Calculated properties

| Crystal | Case | Functional | Remark | Quadrupole coupling eQVzz/h of ¹⁷O [MHz] | Net spin on the atom (in its Voronoi cell) [electrons] |
|---|---|---|---|---|---|
| m-hafnium oxide | defect pair of a Sc-for-Hf substitution and a Ti-for-Hf substitution, charge 0, spin 1/2, about C1 symmetry, nucleus: O with 3 Hf at 2.05 to 2.20 Å, 2.6 Å from the atom with the most spin | r2SCAN on HSE06 geometries | a lower, rearranged state exists | -2.13 | 0.108 |